First-principles data

Crystal; Space group; Case; experimental value; Theory; Remark; Result
Cd2Se5Zn3; I-4m2; -; -; r²SCAN; -; CBM effective mass 0.11 m_0
CoFeNi; Amm2; -; -; r²SCAN; doubtful: it includes the strain energy of another functional's geometry; heat of formation -0.05 eV atom⁻¹
B2 CoFe; Pm-3m; +3% biaxial strain in the (110) plane; "unstrained Fe0.5Co0.5 (alloy): magnetic anisotropy constant = -0.0068 MJ/m³ (293 K, K1); unstrained CoFe (Pm-3m): ordered moment = 2.9 μB (for Fe, ordered alloy, neutron diffraction and magnetometer)"; LDA; -; "average DOS within approximately ±0.2 eV of the Fermi level 0.917 states/eV per atom; average electron speed at the Fermi level 3.250 10⁵ m/s; electron spin polarization in an energy window around EF -65.68 %; maximum local spin moment 2.640 Bohr magnetons; magnetocrystalline anisotropy energy (positive for an easy axis) -0.051 meV/atom; magnetocrystalline anisotropy energy density (positive for an easy axis) -0.742 MJ/m³"
Cr2Pd3Ir3; Fmmm; -; -; PET-OMat-S (machine-learned potential); without LO-TO splitting; maximum zone-center phonon frequency (no LO-TO splitting) 251 cm^-1
NaBaLaBr6; P3; -; -; HSE03; -; calculated band gap 4.93 eV
Fe3Ge; Pm-3m; -1% uniaxial strain along [001]; unstrained Fe3Ge (cubic L1_2 (ε1), Pm-3m): saturation moment per atom = 1.65 μB (0 K); LDA; -; magnetic moment 1.40 μB per atom
GaIn5P3Sb3; Pmm2; -; -; TASK; -; calculated band gap 0.48 eV
HgPbSn2Te4; P2/m; -; -; GGA-PBEsol; -; average DOS within approximately ±0.4 eV of the Fermi level 0.361 states/eV per atom
FeBr3 (iron(III) bromide); R-3; at 2 gigapascals; -; rVV10; -; mean atomic volume 25.0 Å³/atom
Cr10ReW; P-1; under biaxial strain of +3% in the (001) plane; -; r²SCAN; -; "unit-cell edge length a 4.929 Å; lattice parameter b 5.960 Å; cell parameter along the c axis 6.211 Å; calculated density 9.836 g/cm^3; nearest-neighbor distance averaged over all atoms 2.475 Å; min. Re–1NN distance 2.534 Å"
CoGeZr2; P2_1/m; under biaxial strain of -0.5% in the (010) plane; -; r²SCAN; -; "longest Zr–neighbour distance in the first coordination sphere 3.029 Å; lattice strain Δd/d0 of the (010) planes 0.542 %"
AuRuTi4; P4/mmm; -; -; PBEsol+DMFT; -; "maximum dynamically screened moment of a d shell in the paramagnetic state 0.100 Bohr magnetons; largest equal-time local magnetic moment of any d shell 1.670 Bohr magnetons; mass enhancement m*/m 1.157"